Compound & Symmetry & Case & Method & Remark & Formation energy [eV] \\
\hline
CaRhGa3 & I4mm & neutral Ga vacancy (8-fold site), 25-atom cell, from the pure elements & DFT (r2SCAN) & - & 1.75 \\
Ta2CrS6 & C2/m & neutral S vacancy (next to 1 Cr and 2 Ta), 36-atom cell, from the pure elements & hybrid DFT (HSE06) & doubtful: it includes the strain energy of another functional's geometry & 2.37 \\
Y-Ag-Sn compound Y2AgSn & P4/mmm, tetragonal & neutral Sn vacancy (V_Sn), supercell size: 32 atoms, reference: pure elements & MACE-MPA-0 (machine-learned potential) & - & 2.09 \\
Mg5Y & R32 & neutral Y vacancy, 24-atom cell, Mg-rich & DFT (LDA) & doubtful: it includes the strain energy of another functional's geometry & 0.93 \\
NpOS & P4/nmm, tetragonal & neutral Np vacancy (V_Np), supercell size: 24 atoms, reference: pure elements & MACE-MPA-0 (machine-learned potential) & - & 6.39 \\
AgHg2GaSe4 & I-42m & neutral Hg vacancy, 32-atom cell, from the pure elements & WC & doubtful: it includes the strain energy of another functional's geometry & 1.95 \\
potassium sodium indium phosphide K2NaInP2 & C2/c, monoclinic & neutral interstitial P (P_i), supercell size: 24 atoms, reference: pure elements & DFT (LDA) & doubtful: it includes the strain energy of another functional's geometry & 0.81 \\
tin germanide Sn2Ge5 & P1, triclinic & neutral antisite Ge on the Sn sublattice (Ge_Sn) (site 2 of 4), supercell size: 28 atoms, chemical potential limit: Sn-rich & DFT (PBEsol) & - & -0.08 \\
Ni-Sn compound Ni7Sn8 & P2/m, monoclinic & neutral antisite Ni on the Sn sublattice (Ni_Sn) (next to 7 Ni), supercell size: 30 atoms, chemical potential limit: Ni-rich & DFT (PBEsol) & - & 1.17 \\
Ta2Mo3 & R-3m & neutral Ta-on-Mo antisite (next to 4 Mo and 4 Ta), 35-atom cell, Ta-rich & DFT (r2SCAN) & - & -0.28 \\
MgHgSe2 & P21/m & neutral H interstitial, 32-atom cell, from the pure elements & hybrid DFT (HSE06) & doubtful: it includes the strain energy of another functional's geometry & 1.71 \\
Hf2S2SeTe & P1, triclinic & neutral Se vacancy (V_Se) (site 2 of 2), supercell size: 24 atoms, reference: pure elements & r2SCAN+D3(BJ) & - & 4.10 \\